Calculated properties

## Sc3Ta3AlGaN2 (Amm2)
PET-OMAD-S (machine-learned potential) results
average volume per atom: 15 Å³/atom

## CoFe(010) (#65), 10.0 Å slab
MACE-MPA-0 (machine-learned potential) results
surface energy σ: 2.3 J/m2

## K4MgNi3F12 (#229)
DFT-PBEsol results
remark: not the ground state
net magnetization: 0.3 μB/atom

## Bi2Sb4Se6Te3 (C2/m), sheet, 1 layer
PET-MAD-S 1.6+D3(BJ) (machine-learned potential) results
cleavage energy: 0.3 J/m2

## WCuAl4 (Cmme), Li substituting for Cu, 1 in 6
DFT-PBE results
remark: doubtful: it includes the strain energy of another functional's geometry
substitution energy: 0.4 eV

## NaSrAs (#189), selenium on the arsenic site (next to 6 Na and 3 Sr), 1/9 substitution
DFT-PBEsol results
unit cell dimension a: 7.821 Å
unit-cell parameter c: 4.551 Å
average bond length at the dopant site (9 nearest neighbors): 3.090 Å
relative variation of the volume per atom: 1.032 %

## SnGe2 (P3m1), neutral Ge vacancy (next to 4 Ge), 24-atom cell
DFT-PBEsol results
density of states N(E) averaged over approximately E_F ± 0.4 eV: 0.240 states/eV per atom

## SnGeSi2O8 (#5), neutral oxygen interstitial, supercell size: 24 atoms, reference: pure elements
MACE-MPA-0 (machine-learned potential) results
ΔE_f: 1.5 eV